DFT results

When In on Si's site with added H near the interface of SiO2 on Si0.75Ge0.25(001) strained to Si (3.5 angstroms inside the Si0.75Ge0.25 from interface 1) is calculated with DFT-HSE06 (remark: one site in one model; not checked against measurements), the passivation reaction energy relative to H2 molecules, with the Fermi level at Si0.75Ge0.25 midgap (negative if exothermic) is 0.47 eV.

When C on N's site with added H near the interface of pseudomorphic Al0.25Ga0.75N on GaN(0001) (3.6 Å into the Al0.25Ga0.75N from interface 1, the Ga face, (0001), of GaN against Al0.25Ga0.75N) is calculated with DFT-HSE06 (remark: one site in one model; not checked against measurements), the passivation reaction energy relative to H2 molecules, with the Fermi level at GaN midgap (negative if exothermic) is -0.46 eV.

When Se replacing one Si atom near the interface of the SiO2/Si(001) stack after H addition (located in Si, interface 1 at a distance of 3.7 Å) is calculated with DFT-r2SCAN (remark: one site in one model; not checked against measurements), the passivation reaction energy ΔE_r (products minus reactants, H2 molecules as the atom reservoir, E_F at mid-gap of Si) is -0.34 eV.

When V on Si's site with added H near the interface of nitrided SiO2 on the polar faces of 4H-SiC (interface 1 of nitrided SiO2 on Si-face 4H-SiC (0001), 3.1 Å into the 4H-SiC) is calculated with DFT-HSE06 (remark: one site in one model; not checked against measurements), the passivation reaction energy referenced to H2 molecules, with the Fermi level at midgap of 4H-SiC (negative = exothermic) is 0.75 eV.

We ran DFT-r2SCAN on a Ga vacancy with 3 added H near the amorphous Al2O3/amorphous InGaZnO4 interface (depth in a-InGaZnO4 = 2.2 Å, relative to interface 1) (remark: one site in one model; an unsure charge correction; the passivant doesn't stay bonded at the defect; the defect moves or rebonds away from this site; its depth differs with its charge; not checked against measurements) and found that its ΔE of the passivation reaction with H2 molecules as reference, E_F = midgap of a-InGaZnO4 (ΔE < 0 exothermic) is -6.36 eV.

We ran DFT-HSE06 on an O vacancy with added 2 H near the interface of monoclinic HfO2(001) on amorphous SiO2 (6.2 Å into the amorphous SiO2 from interface 1) (remark: one site in one model; includes a wider rearrangement of the stack; the passivant doesn't stay bonded at the defect; an unsure charge correction; not checked against measurements) and found that its passivation reaction energy (negative if exothermic) exchanging atoms with H2 molecules (Fermi level at mid-gap of monoclinic HfO2) is 0.36 eV.

We ran DFT-HSE06 on an Si₂=N• dangling bond with added H near the polar-face Si3N4/GaN interface (N-face (000-1) GaN/a-Si3N4 interface 2, 3.4 Å into the Si3N4) (remark: one site in one model; a lower structure may be missing; not checked against measurements) and found that its passivation reaction energy relative to H2 molecules, with the Fermi level at GaN midgap (negative if exothermic) is -2.15 eV.

When a Si dangling bond (backed by two Si and one Ge) with added H near the interface of SiO2 on Si0.5Ge0.5(001) strained to Si (0.8 angstroms inside the Si0.5Ge0.5 from interface 2) is calculated with DFT-HSE06 (remark: one site in one model; a lower structure may be missing; this method missed its lab check), the passivation reaction energy relative to H2 molecules, with the Fermi level at Si0.5Ge0.5 midgap (negative if exothermic) is -1.11 eV.

We ran HISS on an interfacial As dangling bond backed by two Ga and one Al, with H added, in Al2O3 on As-terminated GaAs(001) (interface 2: GaAs(001)/Al2O3, lower GaAs face, As termination, 1.0 Å into GaAs) (remark: one site in one model; a lower structure may be missing; not checked against measurements) and found that its passivation reaction energy relative to H2 molecules, with the Fermi level at GaAs midgap (negative if exothermic) is 0.36 eV.

We ran HISS on an N vacancy with added 2 H near the interface of SiO2 on the polar faces of GaN (1.3 Å into the GaN from interface 1, the Ga face, (0001), of GaN against SiO2) (remark: one site in one model; the defect moves or rebonds away from this site; includes a wider rearrangement of the stack; an unsure charge correction; the passivant doesn't stay bonded at the defect; its depth differs with its charge; not checked against measurements) and found that its passivation reaction energy relative to H2 molecules, with the Fermi level at GaN midgap (negative if exothermic) is -0.15 eV.

When an O vacancy with added H near the interface of Si4O5N2 on Si(001) (0.6 Å into the amorphous Si4O5N2 from interface 1) is calculated with DFT-r2SCAN (remark: one site in one model; not checked against measurements), the passivation reaction energy ΔE_r (products minus reactants, H2 molecules as the atom reservoir, E_F at mid-gap of Si) is -0.84 eV.